At the HSE06 ΔSCF on r²SCAN geometries level, a Ga atom (neighbours O at 1.80, 1.81, 1.84 and 1.88 Å; nearest metal In at 2.99 Å; 2.21 Å from the defect) at an O vacancy (charge +2; the missing O was bonded to 3 In and 1 Ga; nearest metals In at 2.0 Å, Ga at 2.2 Å, In at 2.4 Å, In at 2.8 Å and Zn at 3.5 Å) in amorphous InGaZnO4 of low density (4.75 g/cm³) (remark: not checked against measurements; a learned potential made the glass; without the cell's charged background, about 0.2 eV higher per unit of positive charge) shows a core-level Ga 2p binding-energy shift (relative to its element's mean in the defect-free film) of -0.55 eV.